Calculated properties

When gaseous MnEt(CO)5 (name: pentacarbonyl(ethyl)manganese) is calculated with ωB97X-D3(BJ), the minimum Mn–C distance between central atom and ligand is 1.833 angstrom, the longest Mn–C distance from the central atom to a ligand is 2.171 angstrom, the minimum C-Mn-C angle is 82 deg and the largest carbon–manganese–carbon bond angle is 176 deg.